| Compound | Space group | Case | Method | Remark | Result |
|---|---|---|---|---|---|
| Ge6O | P-31m | - | GFN1-xTB (tight binding) | doubtful; without LO-TO splitting | ω_max(Γ) 176 1/cm |
| FeZn6 | Fm-3m | - | DFT (PBEsol) | - | a 7.327 Å; D_calc 7.566 g/cm^3; mean NN distance 2.591 Å; distance from zinc to the closest atom in its first coordination shell 2.591 Å; d_max from Zn to its first coordination shell 2.591 Å |
| Be3HgSe4 | P-43m | - | r2SCAN meta-GGA | - | electron band mass 0.16 mₑ |
| Cd3SiO | Imma | - | MACE-MPA-0 (machine-learned potential) | - | softest optical mode frequency at q = 0 (negative if unstable) -45.83 1/cm |
| Pd3WSSe4 | P3m1 | - | r2SCAN meta-GGA | doubtful: it includes the strain energy of another functional's geometry | formation energy per atom 0.00 eV per atom |
| LaCuN3 | R-3m | on the lattice of LaCuO3 | r2SCAN meta-GGA | - | theoretical electronic band gap 0.00 eV |
| Nb2NiSb | P21/m | - | r2SCAN meta-GGA | - | volume per atom 17.3 Å³/atom |
| Sc3CoAu2 | P4/mmm | - | MACE-MPA-0 (machine-learned potential) | - | formation energy per atom -0.64 eV per atom |
| CrAu3 | Pm-3m | -2% biaxial strain in the (001) plane | DFT-LDA | - | DOS within ~0.2 eV of EF 0.476 states/eV per atom; average Fermi velocity 4.855 10⁵ m/s; spin polarization P close to the Fermi level 6.95 %; largest local magnetic moment (spin contribution) 3.699 Bohr magnetons; μ_orb of the most magnetic element -0.013 Bohr magnetons; average in-plane stress (tensile positive) -2.136 GPa |
| PtTaNbTe6 | Cm | - | rVV10 | - | volume per atom 28.4 Å³/atom |
| YMgAl4 | F-43m | - | r2SCAN meta-GGA | - | K0 77 GPa |
| MgVSe2 | C2/m | - | LDA+U | doubtful: differences from other cells or methods may come from unequal k-meshes, smearings or other settings | largest local magnetic moment (spin contribution) 2.555 Bohr magnetons |
| Ti4InN2S | P-6m2 | - | PET-OMat-S (machine-learned potential) | - | K0 144 GPa |
| InGa3AlSb5 | Cm | - | PET-MAD-S 1.6 (machine-learned potential) | - | formation energy per atom -0.23 eV per atom |
| MgCd3Nb4Bi4 | Amm2 | - | r2SCAN-L | doubtful | DOS within ~0.4 eV of EF 0.510 states/eV per atom |
| Th3P4-type Hf3N4 | - | +3% biaxial strain in the (110) plane, other dimensions held | rMS-RPBEl | - | strain energy per atom 23.24 meV per atom; average in-plane stress (tensile positive) 10.12 GPa |
| MgCd2SeTe2 | Immm | - | DFT (PBEsol) | - | formation energy per atom -0.51 eV per atom |
| TiMnO3-II | - | - | PBE0 | - | magnetic moment 0.00 μ_B/atom |
| Ge2Se3 | C2/c | - | optB88-vdW | doubtful: it includes the strain energy of another functional's geometry | formation energy per atom -0.10 eV per atom |
| C6H3Cl3 | C2/c | at 2 GPa | r2SCAN+rVV10 | - | theoretical electronic band gap 3.46 eV |
| CO2 | P42/mnm | - | DFT-LDA | doubtful | hole eff. mass (directional harmonic avg.) 2.793 mₑ |
| Hf4TiCr | Amm2 | - | PET-OMat-S (machine-learned potential) | - | formation energy per atom 0.11 eV per atom |
| AuNCO | Pm | - | r2SCAN+rVV10 | - | formation energy per atom 0.54 eV per atom |
| α-Na2UO4 | - | +3% shear strain between [100] and [010] | DFT (PBEsol) | without LO-TO splitting | ω_max(Γ) 748 1/cm |
| LuV2 | P6/mmm | - | DFT (PBEsol) | - | DOS within ~0.2 eV of EF 1.225 states/eV per atom; average Fermi velocity 2.332 10⁵ m/s; Voigt–Reuss–Hill shear modulus 36.65 GPa; Young's modulus (Voigt–Reuss–Hill average) 99.32 GPa; elastic tensor component C11 180.1 GPa; elastic tensor component C12 87.51 GPa |
| Mg4Sn4Te3SSe4 | P1 | - | r2SCAN meta-GGA | doubtful | electron band mass 0.32 mₑ |
| ZrTi2NbN4 | R3m | - | SevenNet-0 (machine-learned potential) | - | volume per atom 10.6 Å³/atom |
| Mo2Re2S3Te5 | P3m1 | at 2 GPa | r2SCAN meta-GGA | - | DOS within ~0.4 eV of EF 0.383 states/eV per atom; spin polarization P close to the Fermi level 21.23 %; largest local magnetic moment (spin contribution) 0.617 Bohr magnetons |
| Ta2W3N5 | Amm2 | - | r2SCAN meta-GGA | - | a 2.888 Å; unit-cell parameter b 2.890 Å; lattice constant c 25.09 Å; D_calc 15.60 g/cm^3; mean NN distance 2.200 Å; distance from tungsten to the closest atom in its first coordination shell 2.186 Å |
| EuAu | Cmcm | -1.6% biaxial strain in the (001) plane | r2SCAN meta-GGA | - | DOS within ~0.2 eV of EF 1.278 states/eV per atom; average Fermi velocity 2.462 10⁵ m/s; spin polarization P close to the Fermi level 58.92 %; largest local magnetic moment (spin contribution) 6.565 Bohr magnetons; strain energy per atom 3.466 meV per atom; average in-plane stress (tensile positive) -1.134 GPa |
| Cs2HI | P4/mbm | -0.5% biaxial strain in the (001) plane | AM05 | - | theoretical Eg^dir 3.002 eV |
| Cs2GeCl3Br | I4mm | on the lattice of Cs2SnCl3Br | evGW0@r2SCAN | - | theoretical electronic band gap 3.60 eV |